With EAM (force field), we obtain for AgPd₇ (Fm3̄m, No. 225) a bulk elastic modulus of 184 GPa. Calculations on NbGe₂ (Pnma, No. 62) with r2SCAN meta-GGA yield a bulk elastic modulus of 143 GPa. With r2SCAN meta-GGA, we obtain for Cu₃Al₂ (R3̄m, No. 166) a bulk elastic modulus of 126 GPa. With r2SCAN meta-GGA, we obtain for SrCs₂ClI₃ (Immm, No. 71) (fixed Cs₂CaClI₃ cell) a bulk elastic modulus of 20 GPa. Calculations on Al₄GaCe₂Si (Amm2, No. 38) with DFT (PBEsol) yield a bulk elastic modulus of 81 GPa. With DFT (PBEsol), we obtain for CuCo₂Ca₂ (Immm, No. 71) a bulk elastic modulus of 70 GPa. With HSE06 hybrid DFT, we obtain for ordered W₀.₅Mo₀.₅CrC (Pm, No. 6) a bulk elastic modulus of 327 GPa. With PET-OMat-S (machine-learned potential), we obtain for PtNi₃Ta₈ (I4₁22, No. 98) a bulk elastic modulus of 212 GPa. Calculations on SnPb₃Se₂Te₂ (R3m, No. 160) with PET-MAD-S 1.6 (machine-learned potential) yield a bulk elastic modulus of 43 GPa. Calculations on ordered InP₀.₅As₀.₅ (R3̄m, No. 166) with GFN1-xTB (tight binding) yield a bulk elastic modulus of 50 GPa. Calculations on Ir₃ZrGe₄ (Pm, No. 6) with MACE-MPA-0 (machine-learned potential) yield a bulk elastic modulus of 149 GPa. Calculations on GaSCl (R3m, No. 160) (fixed AlSCl cell) with rev-vdW-DF2 yield a bulk elastic modulus of 30 GPa. Calculations on Zn₆S₂SeTe₃ (P3m1, No. 156) with Stillinger-Weber (force field) yield a bulk elastic modulus of 89 GPa. Calculations on HgBe₃S₄ (P4̄3m, No. 215) with DFT (PBEsol) yield a bulk elastic modulus of 86 GPa. With EAM (force field), we obtain for Ag5Cu2Au (P1) a bulk elastic modulus of 116 GPa. With DFT (PBEsol), we obtain for PdSr₂H₄ (I4/mmm, No. 139) a bulk elastic modulus of 42 GPa. Calculations on RhAsS (Pmn21) with DFT (PBEsol) yield a bulk elastic modulus of 159 GPa. With DFT (PBEsol), we obtain for Hf4MoGe3 (I4/mcm) a bulk elastic modulus of 161 GPa. Calculations on ZrSb (P2₁3, No. 198) with DFT (PBEsol) yield a bulk elastic modulus of 116 GPa. Calculations on MgCd3SeTe3 (Cm) with DFT (PBEsol) yield a bulk elastic modulus of 42 GPa. Calculations on PdRb₂H₆ (Fm3̄m, No. 225) with PET-OMat-S+D3(BJ) (machine-learned potential) yield a bulk elastic modulus of 16 GPa. Calculations on Cd2Sc3AlO8 (R-3m) with SevenNet-l3i5 (machine-learned potential) yield a bulk elastic modulus of 142 GPa. With r2SCAN meta-GGA, we obtain for Zr₇HfC₄O (R3m, No. 160) a bulk elastic modulus of 157 GPa. Calculations on Zr₈Mg (P6/mmm, No. 191) with MACE-MPA-0 (machine-learned potential) yield a bulk elastic modulus of 87 GPa.